| formula | case | method | remark | thermodynamic threshold (T = 0 K) [eV] |
|---|---|---|---|---|
| the gas-phase dissociative ionization e⁻ + S(OMe)2 → S(OMe)⁺ + OCH3 + 2 e⁻ | - | B2GP-PLYP-D3(BJ)//ωB97X-D3(BJ) | not checked against measurements | 11.46 |
| the gas-phase dissociative electron attachment e⁻ + Ru(MeCp)(dmpd) → Ru(MeCp)⁻ + dmpd | dmpd: 2,4-dimethylpentadienyl | B2GP-PLYP-D3(BJ)//ωB97X-D3(BJ) | not checked against measurements; a ground state's spin is unsure; spin-contaminated | 5.20 |
| gas-phase dissociative ionization e⁻ + Si(iPr)F3 → SiF3 + iPr⁺ + 2 e⁻ | - | CCSD(T)//ωB97X-D3(BJ) | not checked against measurements | 11.46 |
| the gas-phase dissociative electron attachment e⁻ + WH2Cl2 → WHCl2 + H⁻ | - | r²SCAN-D4//ωB97X-D3(BJ) | not checked against measurements | 2.29 |
| gas-phase dissociative ionization e⁻ + V(NMe2)3 → V(NMe2)2⁺ + NMe2 + 2 e⁻ | - | B2GP-PLYP-D3(BJ)//ωB97X-D3(BJ) | not checked against measurements; spin-contaminated | 9.07 |
| gas-phase dissociative ionization e⁻ + BCl3(NMe3) → BCl2(NMe3)⁺ + Cl + 2 e⁻ | - | r²SCAN-D4//ωB97X-D3(BJ) | not checked against measurements | 10.07 |
| Cl⁻ + SiCl$_2$Br⁺ ion-pair channel of gas-phase SiCl$_3$Br under electron impact | - | CCSD(T)//ωB97X-D3(BJ) | not checked against measurements | 8.84 |
| gas-phase dissociative ionization e⁻ + TaMe5 → TaMe4 + CH3⁺ + 2 e⁻ | - | PBE0-D3(BJ)//ωB97X-D3(BJ) | not checked against measurements; a structure keeps a stray imaginary mode | 12.31 |
| the gas-phase dissociative ionization e⁻ + SiH3(tBu) → SiH3⁺ + tBu + 2 e⁻ | - | CCSD(T)//ωB97X-D3(BJ) | not checked against measurements | 11.47 |
| gas-phase dissociative ionization e⁻ + SbMe2(NCO) → SbMe(NCO) + CH3⁺ + 2 e⁻ | - | ωB97M-V//ωB97X-D3(BJ) | not checked against measurements | 12.26 |
| dissociative electron attachment to gas-phase RhF$_4$ yielding RhF$_3$⁻ + F | - | CCSD(T)//ωB97X-D3(BJ) | not checked against measurements; a large triples correction; a ground state's spin is unsure | -0.90 |
| MoFCl$_2$⁺ + Cl + 2e⁻ channel in electron ionization of gaseous MoFCl$_3$ | - | r²SCAN-D4//ωB97X-D3(BJ) | not checked against measurements | 12.50 |
| Cl⁻ + ReOCl⁺ ion-pair channel of gas-phase ReOCl$_2$ under electron impact | - | CCSD(T)//ωB97X-D3(BJ) | not checked against measurements; some of this molecule's thresholds have a large triples correction | 9.70 |
| the gas-phase ion-pair formation e⁻ + W(CO)2(N2) → W(CO)(N2)⁻ + CO⁺ + e⁻ | - | PBE0-D3(BJ)//ωB97X-D3(BJ) | not checked against measurements | 15.26 |
| gas-phase dissociative ionization e⁻ + SnH3(SiMe3) → SnH2(SiMe3)⁺ + H + 2 e⁻ | - | r²SCAN-D4//ωB97X-D3(BJ) | not checked against measurements | 9.74 |
| electron-capture-induced dissociation of vapor-phase Li(OAc) into OAc and Li⁻ | - | ωB97M-V//ωB97X-D3(BJ) | not checked against measurements | 4.80 |
| the gas-phase dissociative ionization e⁻ + CF3CO → CF3C⁺ (rearranged) + O + 2 e⁻ | parent molecule: trifluoroacetyl radical | PBE0-D3(BJ)//ωB97X-D3(BJ) | not checked against measurements | 16.46 |
| the gas-phase ion-pair formation e⁻ + Zr(MeCp)2Me → Zr(MeCp)2⁺ + CH3⁻ + e⁻ | - | ωB97M-V//ωB97X-D3(BJ) | not checked against measurements | 7.98 |
| gas-phase dissociative ionization e⁻ + SnHEt → SnH⁺ + C2H5 + 2 e⁻ | - | PBE0-D3(BJ)//ωB97X-D3(BJ) | not checked against measurements | 9.39 |
| the gas-phase ion-pair formation e⁻ + ZnCl(hmds) → Zn(hmds)⁺ + Cl⁻ + e⁻ | hmds: bis(trimethylsilyl)amido | PBE0-D3(BJ)//ωB97X-D3(BJ) | not checked against measurements | 8.29 |
| the gas-phase dissociative electron attachment e⁻ + Si(OMe)3(StBu) → Si(OMe)2(StBu) + OCH3⁻ | - | PBE0-D3(BJ)//ωB97X-D3(BJ) | not checked against measurements | 3.48 |
| gas-phase dissociative ionization e⁻ + GaMe2(dmae) → GaMe2⁺ + dmae + 2 e⁻ | dmae: 2-dimethylaminoethoxo | B2GP-PLYP-D3(BJ)//ωB97X-D3(BJ) | not checked against measurements | 10.80 |
| gas-phase dissociative ionization e⁻ + Zr(OMe)4(NH3) → Zr(OMe)3(NH3)⁺ + OCH3 + 2 e⁻ | - | PBE0-D3(BJ)//ωB97X-D3(BJ) | not checked against measurements | 8.91 |
| gas-phase dissociative electron attachment e⁻ + Si(iPr)F2 → SiF2 + iPr⁻ | - | r²SCAN-D4//ωB97X-D3(BJ) | not checked against measurements | 1.99 |